Calculated properties

| formula | case | method | surface-normal KE of H (t = 2.26 fs) [eV] | surface-normal KE of H (t = 5.28 fs) [eV] | surface-normal KE of H (t = 9.8 fs) [eV] | surface-normal KE of H (t = 16.14 fs) [eV] |
|---|---|---|---|---|---|---|
| Ge(100)-(2×1) with one SH–H pair on every dimer, SH all on the same side of the row | recoil ejection of H from the surface, H atom 0.89 Å below the topmost atom, with 1 H-Ge bond to the surface, 3.314 eV recoil along the outward surface normal, 1.28 nm² cell, 0 K, single trajectory | r2SCAN molecular dynamics | 2.28 | 0.99 | 0.45 | 0.23 |